Calculated properties

* AlHfC2 (R-3m, No. 166), (0001)-plane biaxial strain: +2%: LAK atomic volume 11.6 Å³/atom